Ba$_{3}$Sr$_{3}$ZrO$_{8}$ (C2/m, #12) by LDA (VWN) (remark: doubtful: it includes the strain energy of another functional's geometry) => mixing energy relative to Sr$_{6}$ZrO$_{8}$ and Ba$_{6}$ZrO$_{8}$ in the Fm-3m structure 29.20 meV atom⁻¹